First-principles data

| crystal | symmetry | case | theory | remark | ΔE_f [eV] |
|---|---|---|---|---|---|
| GaAlPSb | R3m, rhombohedral | neutral missing phosphorus atom (V_P), 28-atom cell, from the pure elements | GGA-PBEsol | doubtful: it includes the strain energy of another functional's geometry | 3.0 |
| Ta₃Al₅ | Pmmm, orthorhombic | neutral missing aluminum atom (V_Al) (site 3 of 4), 32-atom cell, Al-rich | PET-OMat-S (machine-learned potential) | - | 1.4 |
| WMoCuAl₅ | Cmmm, orthorhombic | neutral molybdenum on the tungsten site (Mo_W), under +1.5% of biaxial strain in the (110) plane (on the ordered crystal's own axes), 32-atom cell, from the pure elements | rev-vdW-DF2 | doubtful: it includes the strain energy of another functional's geometry | -0.6 |
| Sc2InN3 | P-3m1 | neutral N vacancy (next to 6 Sc), 24-atom cell, from the pure elements | PET-MAD-S 1.6 (machine-learned potential) | - | 4.8 |
| BaCd₂CSe | P3m1, trigonal | neutral oxygen interstitial (Oᵢ), under -1% of biaxial strain in the (0001) plane (on the ordered crystal's own axes), 30-atom cell, from the pure elements | GGA-PBE | - | -2.8 |
| Ta₅NbC₃ | P1, triclinic | neutral niobium on the carbon site (Nb_C) (next to 1 Nb and 5 Ta), 36-atom cell, from the pure elements | MACE-MPA-0 (machine-learned potential) | - | 8.4 |
| In₅AlN₆ | P3m1, trigonal | neutral aluminum interstitial (Alᵢ), 36-atom cell, from the pure elements | GGA-PBE | doubtful: it includes the strain energy of another functional's geometry | 2.7 |
| ordered W₀.₇₅Mo₀.₂₅Si₂ | P2/m, monoclinic | neutral missing silicon atom (V_Si) (site 3 of 4), 24-atom cell, from the pure elements | GGA-PBE | doubtful: it includes the strain energy of another functional's geometry | 2.6 |